Simulation summary

Formula	Symmetry	System	Theory	Remark	Result
V_O with 2 added H near the a-HfO<sub>2</sub>/a-InGaZn<sub>4</sub>O<sub>7</sub> interface	-	0.9 Å into the amorphous InGaZn4O7 from interface 2	HSE06	one site in one model; the passivant doesn't stay bonded at the defect	net spin moment (charge state +4) 0.00 μB
amorphous In-Ga-Zn oxide (In:Ga:Zn = 5:1:6)	-	Zn atom (neighbours O at 1.91, 1.93, 1.97 and 2.33 Å; nearest metal Zn at 2.84 Å; 2.9 Å from the defect) at interstitial H (charge +1; as a hydroxyl; nearest metals Zn at 2.6 Å, In at 2.7 Å, In at 2.7 Å, In at 2.9 Å and Zn at 2.9 Å)	LAK ΔSCF on r²SCAN geometries	not checked against measurements; a learned potential made the glass; without the cell's charged background, about 0.2 eV higher per unit of positive charge	core-level Zn 2p binding-energy shift (relative to its element's mean in the defect-free film) 0.15 eV
hydroxylated α-Al2O3(0001), with 15.3 bridging OH per nm²	-	band of the bend of OH bonded to two Al (the 3rd highest in wavenumber of 3 such; one mode per cell) at the reacting site before the step O-H* + Hf(MeCp)2Me(OMe) → O-Hf(MeCp)2(OMe)* + CH4, 1.4 nm² cell	PBEsol	not checked against measurements; less sure, as it couples to atoms that were held	infrared intensity (per cell, field normal to the surface) 4.8 km/mol
conversion of the ring species cyclo[CH<sub>2</sub>CH<sub>2</sub>CH<sub>2</sub>CH<sub>2</sub>CH<sub>2</sub>CH<sub>2</sub>]* to cyclo[CH<sub>2</sub>CH<sub>2</sub>CH<sub>2</sub>CH<sub>2</sub>CH<sub>2</sub>CH]* with release of H* onto Mo(110)	-	-	harmonic transition-state theory on RPBE//rev-vdW-DF2	the reactant is unbound in this method, so this means little	log10 of the forward rate constant in s⁻¹ (200 °C) 3.6; log10 of the forward rate constant in s⁻¹ (300 °C) 5.1; log10 of the forward rate constant in s⁻¹ (400 °C) 6.2
a-InGaZnO (In:Ga:Zn = 1:3:6)	-	Zn atom (bonded to 4 O; 3.54 Å from the defect) at an O vacancy holding two H (charge 0; as two H on metals; the missing O was bonded to 1 Ga and 3 Zn; nearest metals Ga at 1.9 Å, Zn at 2.0 Å, Zn at 2.0 Å, Zn at 2.3 Å and Ga at 3.4 Å)	HSE06 on r²SCAN geometries	such values missed their lab check; a learned potential made the glass	quadrupole coupling C_Q of ⁶⁷Zn 19.6 MHz
O vacancy near the amorphous Al<sub>2</sub>O<sub>3</sub>/amorphous In<sub>3</sub>GaZn<sub>2</sub>O<sub>8</sub> interface	-	1.4 Å into the amorphous Al2O3 from interface 2, at a site bonded to 3 Al	HISS	one site in one model; shallow levels aren't counted; a nearby site is lower; a lower state of another sort isn't counted; includes a wider rearrangement of the stack; a lower structure may be missing	stable charge across the gap of amorphous In3GaZn2O8 2 e
isolated system of one neutral technetium atom and one neutral palladium atom	-	lowest electronic state found, positive if the Pd end is positive	scalar-relativistic r²SCAN	-	dipole moment (2.2 Å apart) -1.02 D
reaction NbF<sub>2</sub>Cl<sub>2</sub>(g) → NbFCl<sub>2</sub>(g) + F(g)	-	-	ωB97M-V//ωB97X-D3(BJ)	not checked against measurements	bond dissociation energy at 0 K 5.53 eV
scission of surface-bound IrO(CH<sub>2</sub>CHCHCH<sub>2</sub>) into surface-bound IrO and CH<sub>2</sub>CHCHCH<sub>2</sub> on Ir(211)	-	-	r²SCAN+rVV10//rev-vdW-DF2	this method puts whole depositions too far uphill	reaction energy (each species adsorbed separately) -0.81 eV
the gas-phase reaction SiCl3(StBu) → SiCl3(SH) + Me2C=CH2	-	-	transition-state theory on ωB97M-V//PBE0-D3(BJ)	not checked against measurements	log10 of the high-pressure rate constant in s⁻¹ (200 °C) -5.7; log10 of the high-pressure rate constant in s⁻¹ (300 °C) -2.2; log10 of the high-pressure rate constant in s⁻¹ (400 °C) 0.2
SiGe:P (F-43m, N_P = 3.7×10²⁰ cm⁻³, 1.56% of Ge sites)	-	ordered alloy, periodic array of neutral dopants, at the undoped r2SCAN lattice, no spin-orbit coupling	r2SCAN	the same calculation in HSE06 missed its lab check	calculated change in the band gap (undoped host with as many electrons in jellium) -0.004 eV; optical effective mass (undoped host with as many electrons in jellium) 0.333 m_e; unscreened plasma energy (undoped host with as many electrons in jellium) 1.23 eV
Ni on the Si sublattice at the Σ5 (310)[001] symmetric tilt GB of NiSi<sub>2</sub> with the fluorite structure	-	substituting on the most compressed Si site, one antisite atom per 0.92 nm²	r2SCAN	not checked against measurements	segregation energy from a substitutional site in bulk NiSi2 (negative if bound) 0.87 eV
clean InP(110) surface	-	reaction Ga(CH3)3(g) → Ga(CH3)2* + CH3* (dissociative adsorption; Ga(CH3)2 goes to the P atom and CH3 to the In atom) at two bonded surface atoms (bare In and bare P), 1.47 nm² cell	r²SCAN+rVV10	-	Ga-P distance at the transition state (a bond that the reaction forms) 2.44 Å; C-In distance at the transition state (a bond that the reaction forms) 2.32 Å; Ga-C distance at the transition state (a bond that the reaction breaks) 2.38 Å
Si–Si bond-breaking reaction between HF<sub>2</sub>⁻ and SiH<sub>2</sub>(OH)-Si(SiH<sub>3</sub>)(GeH<sub>3</sub>)<sub>2</sub>, a cluster model for SiGe, in water	-	3 further explicit waters, etchant at 1 mol/L, associative path	ωB97M-V/SMD//B3LYP-D4	this method missed its lab check	electronic energy of the reactant complex relative to the separated reactants -41.1 kJ/mol; electronic energy of the first transition state relative to the separated reactants (Si-F forms and 2 H transfers) -9.7 kJ/mol; electronic energy of the first intermediate relative to the separated reactants (adduct) -42.5 kJ/mol; electronic energy of the second transition state relative to the separated reactants (Si-Si breaks) -30.9 kJ/mol; electronic energy of the second intermediate relative to the separated reactants (with the bond broken and a new group on the center) -46.7 kJ/mol; electronic energy of the third transition state relative to the separated reactants (H transfer) -16.5 kJ/mol
B2 NiAl	Pm-3m, no. 221	Pt<sub>Ni</sub>	r2SCAN	not checked against measurements	isotropic principal value of the elastic dipole (positive if it expands the crystal) 6.5 eV
2-atom tin nucleus on the clean distorted cubic TaN(100) surface	-	lowest flat-lying form	PBEsol	a soft, vacancy-free slab, unlike the real crystal	shortest Sn-Sn distance within the cluster 3.10 Å; shortest distance to a surface N atom 2.28 Å; net Bader charge on the cluster 0.12 e; net Hirshfeld spin moment on the cluster 0.0 μB; adhesion energy against the free cluster frozen in this shape (positive if bound) 4.73 eV
the gas-phase reaction Sb(OEt)3 → SbH(OEt)2 + MeCHO	-	-	CCSD(T)//PBE0-D3(BJ)	not checked against measurements	activation enthalpy at 298 K (one step) 182.7 kJ/mol
reaction Zn(C2H5)(hfac)* → Zn(hfac)* + C2H5* on Ru(0001)	-	hfac: hexafluoroacetylacetonate	harmonic transition-state theory on rev-vdW-DF2	this method missed its lab check on barriers; no saddle, as the path falls straight to the products	log10 of the forward rate constant in s⁻¹ (200 °C) 9.8; log10 of the forward rate constant in s⁻¹ (300 °C) 10.1; log10 of the forward rate constant in s⁻¹ (400 °C) 10.3; log10 of the backward rate constant in s⁻¹ (300 °C, per site at unit coverages) 7.3; log10 of the reaction probability per collision from the gas (300 °C) 0.0
BN	F-43m	N on B's site, in its lowest form at each charge	DD-r²SCAN	not checked against measurements	transition level above valence band (+1/0) 3.29 eV; pressure coefficient of the transition level's height above the valence band (+1/0) 3 meV/GPa; pressure coefficient of the transition level's depth below the conduction band (+1/0) 1 meV/GPa
SiH3Cl adsorbed on Si-terminated C49-TiSi2(021) (axes a < c < b)	-	-	rev-vdW-DF2	this method missed its lab check	adsorption energy (negative if bound) -0.41 eV; formation energy (against SiH4(g), HCl(g) and H2(g)) -1.16 eV
otherwise hydrogen-terminated Si(110) surface	-	band of the bend of SiH bonded to three Si (2 modes per cell) at the reacting site after the step SiH4(g) → SiH3* + H* (at two bonded surface atoms (bare Si and bare Si)), 1.3 nm² cell	r²SCAN+rVV10	the product may have lower forms	harmonic wavenumber (intensity-weighted mean) 631 cm-1; harmonic wavenumber with D in place of H 484 cm-1
amorphous-phase InGaZnO<sub>4</sub>	-	Ga atom (bonded to 4 O; 2.99 Å from the defect) at an O vacancy holding two H (charge +2; as one H on metal and a hydroxyl; the missing O was bonded to 2 In, 1 Ga and 1 Zn; nearest metals In at 2.0 Å, Zn at 2.1 Å, Ga at 2.3 Å, In at 2.8 Å and Zn at 3.2 Å)	r2SCAN	such values missed their lab check; a learned potential made the glass	quadrupole coupling C_Q of ⁷¹Ga 20.4 MHz; field-gradient asymmetry η 0.46
amorphous indium gallium magnesium oxide with In:Ga:Mg = 1:1:1	-	-	r2SCAN	a learned potential made the glass; not checked against measurements	mean Bader charge of In 1.92 e; mean Bader charge of Ga 1.93 e; mean Bader charge of Mg 1.75 e; mean Bader charge of O -1.40 e
amorphous WO<sub>3</sub> with an OH density of 4.1 nm⁻², as a model of native W oxide	-	reaction O-[C3H9Si]* + MoCl5 → O-MoCl4* + [C3H9Si]Cl at a full inhibitor layer of (dimethylamino)trimethylsilane (bound by SiMe3(NMe2) + H* → SiC3H9* + C2H7N; 2.7 per nm²), 1.46 nm² cell, gas at 10 Pa	transition-state theory on rev-vdW-DF2//r²SCAN+rVV10	not checked against measurements; a surface atom is drawn up, over an unknown barrier; an unconfirmed saddle; one patch of a glass that a learned potential made; with estimated vibrations	log10 of the net rate per site in s⁻¹, ignoring competing reactions (250 °C) -19.5; log10 of the net rate per site in s⁻¹, ignoring competing reactions (400 °C) -15.5; log10 of the net rate per site in s⁻¹, ignoring competing reactions (550 °C) -13.0
freestanding HfO<sub>2</sub> membrane with (111) faces and 5 cation layers, derived from the polar oIII polymorph (Pca2_1)	-	polar axis c, bare	r²SCAN+rVV10	not checked against measurements	mean cation Bader charge in cation layer 1 (counted from the polarization's positive face) 2.63 e; mean cation Bader charge in cation layer 2 (counted from the polarization's positive face) 2.66 e; mean cation Bader charge in cation layer 3 (counted from the polarization's positive face) 2.66 e; mean cation Bader charge in cation layer 4 (counted from the polarization's positive face) 2.67 e; mean cation Bader charge in cation layer 5 (counted from the polarization's positive face) 2.64 e
SiO2	P3121	α-quartz structure, in compression along [0001], other stresses relaxed	PBEsol	past the first instability in r2SCAN	true compressive stress (at 14% compressive strain) 12.9 GPa; true compressive stress (at 16% compressive strain) 14.0 GPa; true compressive stress (at 18% compressive strain) 14.5 GPa; true compressive stress (at 20% compressive strain) 14.7 GPa; true compressive stress (at 22% compressive strain) 14.6 GPa; true compressive stress (at 24% compressive strain) 14.4 GPa
a-InGaZnO (In:Ga:Zn = 1:2:1)	-	O atom (bonded to 1 In, 2 Ga and 1 Zn; 2.49 Å from the defect) at an O vacancy (charge 0; the missing O was bonded to 1 Ga and 3 Zn; nearest metals Zn at 1.5 Å, Zn at 1.6 Å, Zn at 1.6 Å, Ga at 2.7 Å and In at 3.5 Å)	r2SCAN	not checked against measurements; a learned potential made the glass; with the core hole its sign may differ	initial-state O 1s binding-energy shift (relative to its element's mean in the defect-free film) 0.09 eV; initial-state O 1s binding-energy shift (relative to the same atom without the defect) 0.48 eV
the aqueous reaction H2O + Si(OH)3(OSiF(OH)2) → SiF(OH)3 + Si(OH)4	-	undissociated molecules at 1 mol/L in pure water, no explicit solvent	ωB97M-V/SMD//B3LYP-D4	checked against only a few measurements	Gibbs energy of reaction at 25 °C 1.9 kJ/mol; electronic energy of reaction 19.5 kJ/mol
hydroxylated (-111) face of monoclinic-phase ZrO<sub>2</sub> bearing 4.5 bridging OH groups per square nanometer	-	N atom (in C12H33HfN4; bonded to H, 2 C and Hf; donating an H bond to O) of reacted Hf(NEtMe)4 (turned into C12H33HfN4 (with H from the slab, on O and Zr)), coverage 0.75 per nm²	PBEsol ΔSCF on r²SCAN+rVV10 geometries	not checked against measurements; other products may be lower	core-level N 1s binding-energy shift (relative to N bonded to 2 C and Hf in gaseous Hf(NEtMe)4) 0.99 eV
hydroxylated β-Ga2O3(010), with 5.8 terminal OH and 5.8 bridging OH per nm²	-	reaction O-GaMe2* + O → O-GaMe(CH2)* + OH (hydrogen abstraction by a radical; following O-H* + GaMe3 → O-GaMe2* + CH4; the grafted Ga is bonded to one O and one OH of the surface), 1.37 nm² cell	rev-vdW-DF2//r²SCAN+rVV10	not checked against measurements	adsorption energy before reaction (negative if bound) -0.68 eV; reaction energy (from the separated reactants to the separated products) -0.38 eV
4H-SiC(0001), with one OH on each top Si atom	-	band of the umbrella of CH3 bonded to Si (3 modes per cell) at the reacting site after the step O-H* + SiMe3(NMe2) → O-SiMe3* + HNMe2, 1.0 nm² cell	rev-vdW-DF2	not checked against measurements; an idealized termination; the product may have lower forms	infrared intensity (per cell, field normal to the surface) 26 km/mol
orthorhombic Pca2_1 HfO<sub>2</sub>:Sc (6.25% of cation sites) with compensating vacancies on 1.56% and additional uncompensated vacancies on 3.12% of the O sites	-	stress-free, one quasi-random Hf30Sc2O61 cell, uniform polarization reversal with oxygen crossing the cation planes, through Pbcm	HSE06 on r²SCAN+rVV10 geometries	-	calculated band gap (at the transition state) 1.9 eV